DFT results

Formula & Space group & Case & Functional & C s contribution to the DOS at the Fermi level of the freestanding layer [%] & C p contribution to the monolayer DOS at the Fermi level [%] & Y s contribution to the DOS at the Fermi level of the freestanding layer [%] & Monolayer Y(d) PDOS fraction at E$_F$ [%] \\
\hline
trigonal Y$_3$C$_2$ & P-3m1 & orbitals: C Y & r2SCAN+D4 & 1 & 8 & 21 & 65 \\